Computed values

Formula & Space group & System & Functional & Remark & Result \\
\hline
gas-phase dissociative ionization e⁻ + MoCpBr2 → MoBr2 + Cp⁺ + 2 e⁻ & - & - & B2GP-PLYP-D3(BJ)//ωB97X-D3(BJ) & not checked against measurements & thermochemical threshold Eth(0 K) 12.21 eV \\
ZrN & Fm-3m & in shear on (001) along [110], other stresses relaxed & DFT-r2SCAN & - & stored elastic energy under 21% shear deformation 216.9 meV per atom; stored elastic energy under 24.5% shear deformation 290.6 meV per atom; stored elastic energy under 28% shear deformation 369.3 meV per atom; stored elastic energy under 31.5% shear deformation 448.5 meV per atom; stored elastic energy under 35% shear deformation 523.6 meV per atom \\
EtI adsorbed on W(110), with half a layer of O in threefold hollows (2×1) & - & not dissociated, surface concentration 0.88E14 cm-2 & r²SCAN+rVV10 & - & Q_Bader(adsorbate), net 0.13 e; ΔΦ -1.06 eV \\
amorphous In-Ga-Zn oxide (In:Ga:Zn = 1:3:6) & - & O atom (bonded to 1 Ga and 3 Zn; 3.62 Å from the defect) at interstitial H (charge -1; as H on metal; nearest metals Zn at 1.6 Å, Zn at 1.7 Å, Zn at 2.7 Å, Zn at 3.0 Å and Zn at 3.0 Å) & DFT-r2SCAN & such values missed their lab check; a learned potential made the glass; usually not the lowest form at this charge & ¹⁷O quadrupolar coupling constant C_Q -3.17 MHz; electric field gradient asymmetry parameter 0.56 \\
electron-impact dissociative attachment of VOBr₃ gas forming VBr₃ and O⁻ & - & - & CCSD(T)//ωB97X-D3(BJ) & not checked against measurements; some of this molecule's thresholds have a large triples correction & thermochemical threshold Eth(0 K) 4.71 eV \\
a free-standing (111) film of 5 cation layers cut from polar orthorhombic (Pca21) HfO2 & - & polar axis c, at -1.5% biaxial strain, bare & LDA on r²SCAN+rVV10 geometries & not checked against measurements & ΔE_bulk of the parent crystal at the same strain vs. the strain-free m-phase (P21/c) 48.7 meV per cation; vacuum level of the positively polarized surface relative to the negatively polarized surface -2.22 eV \\
A15 Mo₃Sn & - & r2SCAN-optimized geometry & r²SCAN with spin–orbit coupling + Boltzmann transport with a constant mean free path & the same calculation in r2SCAN missed its lab check; the mean Hall coefficient's sign depends on the scattering that is assumed & weak-field ordinary Hall coefficient at 295 K -0.156 ×10⁻¹⁰ m³/C \\
Ge–Si bond cleavage in GeH₃-SiH₃ (a cluster model of SiGe) by F⁻ in aqueous solution & - & reactants plus 3 explicit H2O, etchant conc. 1 M, direct non-adduct route & LC-ωPBE-D3(BJ)/SMD//B3LYP-D4 & this method missed its lab check; ωB97M-V's barriers for Ge and SiGe are far above those from measured etch rates & maximum Gibbs energy rise from the reactants or any minimum to a later transition state at 25 °C 180.2 kJ/mol; log₁₀(k_TST/s⁻¹) per bond (25 °C, [etchant] = 1 M) -18.8 \\
electron-induced dipolar dissociation of gaseous ICl₂ into Cl⁻ and ICl⁺ & - & - & B2GP-PLYP-D3(BJ)//ωB97X-D3(BJ) & not checked against measurements & thermochemical threshold Eth(0 K) 7.26 eV \\
*CO₂ → *CO + *O on Ir(111) predosed with oxygen to 9.7 atoms nm⁻² & - & 1.03 nm² surface supercell & r²SCAN+rVV10//rev-vdW-DF2 & not checked against measurements; the layer rearranges into a higher form than its reference, and a lower one may exist; the search may have missed a lower arrangement of the layer & surface reaction energy ΔE, each adsorbate in its own cell 0.79 eV \\
a-GaZnO (Ga:Zn = 1:5) & - & Zn atom (bonded to 4 O; 3.63 Å from the defect) at an O vacancy (charge +2; the missing O was bonded to 1 Ga and 2 Zn; nearest metals Zn at 2.0 Å, Ga at 2.0 Å, Zn at 2.5 Å, Zn at 3.2 Å and Ga at 3.2 Å) & HSE06 on r²SCAN geometries & such values missed their lab check; a learned potential made the glass & C_Q(⁶⁷Zn) -20.8 MHz \\
hydrogen transfer from adsorbed CHNH to the Si-terminated HfSi(210) surface (b < c < a setting) to form adsorbed CNH & - & - & r²SCAN+rVV10//rev-vdW-DF2 & not checked against measurements & surface reaction energy ΔE, each adsorbate in its own cell 0.44 eV \\
rhombohedral bismuth telluride & - & B_{Bi} & DD-RSH-CAM & a further charge may be stable; this method missed its lab check & only stable charge state q 0.00 e \\
initially bare bixbyite Y2O3(111), after adsorbing 9.3 HCl per nm² & - & removal of one surface atom as H2O(g), 1.94 nm² cell & RPBE//r²SCAN+rVV10 & not checked against measurements; a rebuilt layer, which a real surface needn't reach; an upper bound & removal energy at the easiest site found, with any ligands taken from the surface 0.57 eV \\
Al(CH₃CH(CH₂)CH₃)F₂(ad) → Al(CH₃CH(CH₂)CH₃)F(ad) + F(ad) (γ-TiAl(110) slab, Al termination) & - & - & rev-vdW-DF2 & this method missed its lab check & transition-state energy relative to the adsorbed reactant 0.62 eV; apparent activation energy relative to the gas-phase reactant -1.42 eV \\
zirconium & P6₃/mmc, hexagonal & interstitial Cu diffusion & PBEsol on r²SCAN geometries & not checked against measurements; a lower path may be missing & transition-state solution energy of Cu, highest saddle, vs. elemental bulk Cu 1.75 eV \\